Calculated properties

Calculations on thermal ALD of PtSi on Si-terminated PtSi(011) (axes b < a < c) from Pt(CH2CHCH2)2, then Si3H8 (doses: 10 Pa for 2 s then 100 Pa for 10 s, with 5 s purges) with a mean-field microkinetic model on RPBE//rev-vdW-DF2 (worse than guessing on published processes) (remark: this model missed its lab check; growth from the precursor alone may be false; the model has no sink for the precursor's carbon, so any that stays limits growth; saturation is unsure, as dense layers rebuild the surface; no growth of PtSi; that may be false, as this functional puts deposition too far uphill) yield a net growth per cycle (GPC) of Pt at 100 °C of 0.00 atoms/nm² and a net growth per cycle (GPC) of Si at 100 °C of 0.00 atoms/nm².